Computed values

Cs2GeClBr3 in Immm was studied in PET-OMAD-S (machine-learned potential), where its Voigt–Reuss–Hill shear modulus equals 8.20 GPa, its VRH-averaged elastic modulus E equals 21.38 GPa, its polycrystalline Poisson's ratio ν (Hill average) equals 0.303, its vL (polycrystal) equals 2.682 km s⁻¹, its transverse sound velocity vt of the polycrystalline aggregate equals 1.425 km s⁻¹ and its Debye temperature derived from elastic moduli equals 143.5 K.